Simulation summary

Formula  Symmetry  Method  Computed band gap [eV]
As2 Ca3 Cd1 Se2 Zn1  R3m, No. 160  DD-RSH-CAM with spin-orbit coupling  1.79
SrAu2F8  I-4  r²SCAN+rVV10  3.04
K7Li5Ba5Zn6GeF36  Cm  HSE06  5.41
O6 Sn1 Ta2  P31m, No. 157  r2SCAN  2.34
thiospinel ZnCo2S4  -  HSE06  1.73
Ba1 Nb2 O4  Cmm2, No. 35  HSE06  1.34
O47 Pb16 Se1 Ti12 Zr4  I4mm, No. 107  r²SCANh  2.75
ordered ZnSe0.75S0.25  R3m, No. 160  r2SCAN  1.91